an isolated pair of neutral Mn and Hf atoms, lowest electronic state found, relative to the separate atoms by scalar-relativistic PBE0 (remark: not checked against measurements; lacks spin-orbit coupling, which matters here) → V(r = 1.6 Å) 3.803 eV, V(r = 1.8 Å) 0.855 eV, V(r = 2 Å) -0.208 eV
an isolated pair of neutral Mg and Sc atoms, lowest electronic state found, relative to the separate atoms by scalar-relativistic MP2 (remark: not checked against measurements) → V(r = 0.45 Å) 813.7 eV, V(r = 0.5 Å) 596.7 eV, V(r = 0.6 Å) 344.2 eV, V(r = 0.7 Å) 217.1 eV, V(r = 0.8 Å) 147.3 eV, V(r = 0.9 Å) 103.6 eV
calcium–zirconium neutral-atom pair in isolation, lowest-energy state found, with respect to the isolated atoms by scalar-relativistic CCSD(T) (remark: not checked against measurements) → V(r = 0.9 Å) 203.5 eV, V(r = 1 Å) 133.0 eV, V(r = 1.1 Å) 88.43 eV, V(r = 1.2 Å) 59.25 eV, V(r = 1.3 Å) 40.24 eV, V(r = 1.4 Å) 27.46 eV
germanium–lutetium neutral-atom pair in isolation, lowest-energy state found, with respect to the isolated atoms by scalar-relativistic ωB97M-V (remark: not checked against measurements) → V(r = 1.4 Å) 29.43 eV, V(r = 1.5 Å) 18.96 eV, V(r = 1.6 Å) 12.10 eV, V(r = 1.8 Å) 4.457 eV, V(r = 2 Å) 1.036 eV, V(r = 2.2 Å) -0.931 eV
cobalt–niobium neutral-atom pair in isolation, lowest-energy state found, with respect to the isolated atoms by scalar-relativistic PBE0 (remark: not checked against measurements) → V(r = 2 Å) -1.339 eV
bromine–krypton neutral-atom pair in isolation, lowest-energy state found, with respect to the isolated atoms by scalar-relativistic PBE0 (remark: not checked against measurements) → V(r = 0.7 Å) 636.5 eV, V(r = 0.8 Å) 389.5 eV, V(r = 0.9 Å) 252.8 eV, V(r = 1 Å) 169.6 eV, V(r = 1.1 Å) 115.1 eV, V(r = 1.2 Å) 78.31 eV
niobium–antimony neutral-atom pair in isolation, lowest-energy state found, with respect to the isolated atoms by scalar-relativistic Hartree-Fock (remark: not checked against measurements) → V(r = 2.4 Å) 0.248 eV
calcium–tungsten neutral-atom pair in isolation, lowest-energy state found, with respect to the isolated atoms by scalar-relativistic LDA (remark: not checked against measurements; lacks spin-orbit coupling, which matters here) → V(r = 1.6 Å) 6.872 eV, V(r = 1.8 Å) 1.629 eV, V(r = 2 Å) -0.097 eV, V(r = 2.2 Å) -0.956 eV, V(r = 2.4 Å) -1.255 eV, V(r = 2.6 Å) -1.698 eV
boron–zinc neutral-atom pair in isolation, lowest-energy state found, with respect to the isolated atoms by scalar-relativistic LDA (remark: not checked against measurements) → V(r = 0.35 Å) 848.9 eV, V(r = 0.4 Å) 612.5 eV, V(r = 0.45 Å) 448.4 eV, V(r = 0.5 Å) 329.1 eV, V(r = 0.6 Å) 178.2 eV, V(r = 0.7 Å) 100.9 eV
copper–iodine neutral-atom pair in isolation, lowest-energy state found, with respect to the isolated atoms by scalar-relativistic MP2 (remark: not checked against measurements) → V(r = 1.8 Å) 0.156 eV, V(r = 2 Å) -2.432 eV, V(r = 2.2 Å) -3.205 eV
iron–rubidium neutral-atom pair in isolation, lowest-energy state found, with respect to the isolated atoms by scalar-relativistic ωB97M-V (remark: not checked against measurements) → V(r = 0.25 Å) 9895.2 eV, V(r = 0.3 Å) 6555.8 eV, V(r = 0.35 Å) 4368.2 eV, V(r = 0.4 Å) 2997.5 eV, V(r = 0.45 Å) 2141.3 eV, V(r = 0.5 Å) 1573.8 eV
an isolated pair of neutral Zn and I atoms, lowest electronic state found, relative to the separate atoms by scalar-relativistic PBE0 (remark: not checked against measurements) → V(r = 0.7 Å) 751.9 eV, V(r = 0.8 Å) 456.8 eV, V(r = 0.9 Å) 277.6 eV, V(r = 1 Å) 170.6 eV, V(r = 1.1 Å) 107.1 eV, V(r = 1.2 Å) 68.67 eV
an isolated pair of neutral H and Cs atoms, lowest electronic state found, relative to the separate atoms by scalar-relativistic MP2 (remark: not checked against measurements; less sure, as one determinant describes the pair poorly) → V(r = 0.3 Å) 497.7 eV
an isolated pair of neutral In and Lu atoms, lowest electronic state found, relative to the separate atoms by scalar-relativistic MP2 (remark: not checked against measurements) → V(r = 1 Å) 254.8 eV, V(r = 1.1 Å) 164.9 eV, V(r = 1.2 Å) 108.7 eV, V(r = 1.3 Å) 72.63 eV, V(r = 1.4 Å) 48.87 eV, V(r = 1.5 Å) 32.98 eV
nickel–gold neutral-atom pair in isolation, lowest-energy state found, with respect to the isolated atoms by scalar-relativistic CCSD(T) (remark: not checked against measurements) → V(r = 0.9 Å) 268.6 eV, V(r = 1 Å) 166.2 eV, V(r = 1.1 Å) 104.7 eV, V(r = 1.2 Å) 66.23 eV, V(r = 1.3 Å) 41.88 eV, V(r = 1.4 Å) 26.13 eV
an isolated pair of neutral He and Ir atoms, lowest electronic state found, relative to the separate atoms by scalar-relativistic ωB97M-V (remark: not checked against measurements; lacks spin-orbit coupling, which matters here) → V(r = 2 Å) 0.431 eV, V(r = 2.2 Å) 0.295 eV, V(r = 2.4 Å) 0.223 eV, V(r = 2.6 Å) 0.166 eV, V(r = 2.8 Å) 0.093 eV